- Cd₈Te₃Se₅ (Cm, No. 8): DFT (r2SCAN) (remark: doubtful: it includes the strain energy of another functional's geometry) energy of mixing from CdTe and CdSe in the P63mc structure 10.68 meV/atom
- Cd₂TeSe (Pmc2₁, No. 26): hybrid DFT (HSE06) (remark: doubtful: it includes the strain energy of another functional's geometry) energy of mixing from CdTe and CdSe in the P63mc structure 9.954 meV/atom
- Cd₄Te₃Se (P6₃mc, No. 186): DFT (PBEsol) energy of mixing from CdTe and CdSe in the P63mc structure 6.527 meV/atom